DFT results

| compound | symmetry | functional | magnetic moment per atom [μB per atom] |
|---|---|---|---|
| ScH | P4/nmm | vdW-DF3-opt2 | 0.00 |
| Tc6IrSi | P-6m2 | r2SCAN | 0.00 |
| Lu2O2(SO4) | I-42m | r²SCAN+rVV10 | 0.00 |
| KLiCoH5 | Amm2 | r2SCAN | 0.00 |